When LaGaAl (space group P63/mmc) is calculated with rVV10, the electronic DOS in a window of about ±0.2 eV centered on the Fermi energy is 0.608 states/eV per atom.